| Compound | Symmetry | System | Theory | Result |
|---|---|---|---|---|
| CoPtPdZn | No. 25 | +1% biaxial strain in the (100) plane | PBE | longest Pd–neighbour distance in the first coordination sphere 2.879 Å; ε⊥ (normal to the (100) plane) -0.725 % |
| PdAu3Sn2 | No. 12 | -0.75% biaxial strain in the (001) plane | PBE | longest Pd–neighbour distance in the first coordination sphere 3.443 Å; ε⊥ (normal to the (001) plane) 0.989 % |